DFT results

Within rev-vdW-DF2, the reaction CH3NCH2* → CH3NCH* + H* on Si/Ti-terminated Ti5Si3(0001) (remark: not checked against measurements; the program warned about an electronic state) is found to have a ΔEr (each adsorbed species calculated separately) of -1.55 eV.

the reaction Mo(N(CH3)2)3* → Mo(N(CH3)2)2* + N(CH3)2* on Mo/N-terminated β-Mo2N(001) was studied in r²SCAN+rVV10//rev-vdW-DF2 (remark: this method puts whole depositions too far uphill), where its ΔEr (each adsorbed species calculated separately) equals 0.04 eV.

Within RPBE//rev-vdW-DF2, H loss from cyclic CH(SiH)CHCHCHCH* to cyclic CH(Si)CHCHCHCH* and adsorbed H on Si-terminated Mo3Si(110) (remark: not checked against measurements) is found to have a ΔEr (each adsorbed species calculated separately) of 0.38 eV.

Within optB88-vdW//r²SCAN+rVV10, the reaction Ru(chd)(CO)3 → Ru(CO)3* + chd* (Ru(chd)(CO)3 = tricarbonyl(1,3-cyclohexadiene)ruthenium) on Cu(111) (clean surface) (simulation cell cross-section 0.88 nm²) (remark: not checked against measurements) is found to have an adsorbed-product state energy with respect to the isolated reactants (with annealing of the surface) of -1.24 eV.

Within rev-vdW-DF2//r²SCAN+rVV10, the reaction SiMe2(NMe2)2 → SiMe2(NMe2)* + NMe2* (SiMe2(NMe2)2 = bis(dimethylamino)dimethylsilane) on Mo(110) (clean surface) (simulation cell cross-section 1.12 nm²) (remark: not checked against measurements) is found to have a reaction energy to the adsorbed products, relative to the separated reactants of -2.21 eV.

The reaction [C4H7O2]* + MoCl5 → Cl* + [C4H7O2]MoCl4* at a full inhibitor layer of butanoic acid (bound by nPrCOOH + OH* → C4H7O2* + H2O; 4.5 per nm²) on amorphous Al2O3 with 7.2×10¹⁴ OH/cm² (simulation cell cross-section 1.11 nm²) was studied in r²SCAN+rVV10 (remark: not checked against measurements; in the adsorbed product the ligand only bridges to the surface; one patch of a glass that a learned potential made; the slab has a lower form), where its reaction energy to the adsorbed products, relative to the separated reactants equals -0.80 eV.

Within r²SCAN+rVV10//rev-vdW-DF2, the bond scission of adsorbed AlHCl2 that gives AlCl2* and H* on iridium (111) (remark: this method puts whole depositions too far uphill; a bond is so stretched that an adsorbate may be little more than its pieces) is found to have a ΔEr (each adsorbed species calculated separately) of 0.13 eV.

The etch step (*Si)2(*SiH)SiH + I(g) → (*Si)2(*SiH)Si• + HI(g) (I• taking H) on Si(100)-(2×1):H with one H per dimer atom (supercell cross-section 1.18 nm²) was studied in rev-vdW-DF2//r²SCAN+rVV10 (remark: not checked against measurements; without the halogen atom's spin-orbit coupling), where its energy of reaction for infinitely separated reactants and products equals 0.03 eV.

The reaction Si-C + H2O → Si-OH + H-C of one molecule with one Si-C bond in amorphous SiBCN with 8 at.% H (Si28B24N54C8H10 model) (lowest obtained in a survey of bonds of the same type) was studied in r²SCAN on r²SCAN+rVV10 geometries (remark: the same calculation in r2SCAN+rVV10 missed its lab check on reaction energies; the glass is a bond-switching model; this glass's gap and easiest reactions may be those of defects), where its overall reaction energy from the free gas molecule and guest-free glass to the product (negative if downhill) equals -1.38 eV.

Within rev-vdW-DF2//r²SCAN+rVV10, the etch step HCl(g) → Cl (on 1 Ta) + H (on 1 C) (HCl breaking its H-Cl bond) on bare TaC(100) surface (1.29 nm^2 surface supercell) (remark: not checked against measurements) is found to have a reaction energy with the separated reactants as the zero of energy of -1.22 eV.

Within rev-vdW-DF2//r²SCAN+rVV10, the reaction Ru(tmm)(CO)3 → Ru(tmm)(CO)2* + CO* (Ru(tmm)(CO)3 = tricarbonyl(trimethylenemethane)ruthenium) at a full inhibitor layer of butanal (bound by butanal → C4H7O* + ½ H2; 4.0 per nm²), less one molecule per cell, on W(110) (clean surface) (simulation cell cross-section 1.48 nm²) (remark: not checked against measurements; the inhibitors move aside, over an unknown barrier) is found to have a reaction energy to the adsorbed products, relative to the separated reactants of -2.21 eV.

the reaction AlH2(Cp)* → AlH(Cp)* + H* on Al-terminated Al3Ti(110) was studied in r²SCAN+rVV10//rev-vdW-DF2 (remark: this method puts whole depositions too far uphill), where its ΔEr (each adsorbed species calculated separately) equals 0.14 eV.

The reaction O-H* + Hf(NMe2)4 → O-Hf(NMe2)3* + HNMe2 (Hf(NMe2)4 = tetrakis(dimethylamido)hafnium) at a full inhibitor layer of acetylacetone (enol) (bound by Hacac + OH* → C5H7O2* + H2O; 3.0 per nm²) on hydroxylated m-ZrO2(-111) with 4.5 bridging OH/nm² (simulation cell cross-section 1.33 nm²) was studied in optB88-vdW//r²SCAN+rVV10 (remark: not checked against measurements; the separated products may be too high), where its reaction energy including product desorption, relative to the separated reactants equals 0.96 eV.

Within r²SCAN+rVV10//rev-vdW-DF2, the fragmentation of adsorbed SiI2N(CH3)2 into N(CH3)2 and SiI2 adspecies on Si-terminated TaSi2(10-12) (remark: not checked against measurements) is found to have a ΔEr (each adsorbed species calculated separately) of 0.02 eV.

Within optB88-vdW//rev-vdW-DF2, the reaction SiF2CH3* → SiFCH3* + F* on Si-terminated MnP-type RhSi(011) (axes b < a < c) (remark: not checked against measurements) is found to have a ΔEr (each adsorbed species calculated separately) of -0.45 eV.

The reaction CF3C2H4SH → C3H4F3S* + H* (by S-H scission) on amorphous HfO2 with 6.7×10¹⁴ OH/cm² (simulation cell cross-section 1.19 nm²) was studied in rev-vdW-DF2//r²SCAN+rVV10 (remark: not checked against measurements; one patch of a glass that a learned potential made; the product is barely a minimum), where its reaction energy to the adsorbed products, relative to the separated reactants equals -0.75 eV.

the reaction Ti(Cp)* → Ti(cyclo[CCHCHCHCH])* + H* on N/Ti-terminated TiN(100) was studied in optB88-vdW//rev-vdW-DF2 (remark: this method puts whole depositions too far uphill), where its ΔEr (each adsorbed species calculated separately) equals 0.89 eV.

the reaction Ir(acac)* + H* → Ir* + Hacac* on Al/Ir-terminated IrAl(110) (Hacac: acetylacetone (enol), acac: acetylacetonate) was studied in RPBE//rev-vdW-DF2 (remark: this method puts whole depositions too far uphill), where its ΔEr (each adsorbed species calculated separately) equals 0.54 eV.

The reaction O-H* + Zr(NMe2)4 → O-Zr(NMe2)3* + HNMe2 (first ligand exchange) on a-Ta2O5 surface, OH coverage 4.7 nm⁻² (periodic surface cell, 1.27 nm²) was studied in rev-vdW-DF2//r²SCAN+rVV10 (remark: not checked against measurements; one patch of a glass that a learned potential made; other bonds change too), where its E_rxn (separated products vs. separated reactants) equals -1.56 eV and its desorption energy of the gas-phase product equals 0.35 eV.

Within RPBE//rev-vdW-DF2, the reaction SiCl3F* → SiCl2F* + Cl* on Mo/Si-terminated tetragonal MoSi2(110) (remark: not checked against measurements) is found to have a ΔEr (each adsorbed species calculated separately) of -0.41 eV.

Within optB88-vdW//rev-vdW-DF2, the bond scission of adsorbed AlHCl that gives AlH* and Cl* on nickel (111) (remark: this method puts whole depositions too far uphill) is found to have a ΔEr (each adsorbed species calculated separately) of -0.15 eV.

The reaction Si-O + H2 → Si-H + H-O of one molecule with one Si-O bond in PSG with a cation fraction P/(P + Si) of 1/9 (model Si32P4O74) (one bond chosen as representative, 1.62 Å long, coordination 4 O at the attacked Si and 2 Si at the leaving O, angle at that O 137°) was studied in rev-vdW-DF2 on r²SCAN+rVV10 geometries (remark: the same calculation in r2SCAN+rVV10 missed its lab check on reaction energies; the glass is a bond-switching model), where its overall reaction energy from the free gas molecule and guest-free glass to the product (negative if downhill) equals 0.94 eV.

Within r²SCAN+rVV10, the reaction O-H* + Hf(NMe2)4 → O-Hf(NMe2)3* + HNMe2 (Hf(NMe2)4 = tetrakis(dimethylamido)hafnium) at a full inhibitor layer of HCOOH (bound by HCOOH + OH* → CHO2* + H2O; 4.1 per nm²), less one molecule per cell, on amorphous SiO2 with 4.1×10¹⁴ OH/cm² (simulation cell cross-section 1.45 nm²) (remark: not checked against measurements; one patch of a glass that a learned potential made; the slab has a lower form) is found to have a reaction energy to the adsorbed products, relative to the separated reactants of -2.19 eV and a reaction energy including product desorption, relative to the separated reactants of -1.61 eV.

Within RPBE//rev-vdW-DF2, the surface step RuHCl(CO)3* + H* → RuCl(CO)3* + H2* on the (0001) face of ruthenium (remark: this method puts whole depositions too far uphill; a ligand is bound by another atom than usual) is found to have a ΔEr (each adsorbed species calculated separately) of 0.14 eV.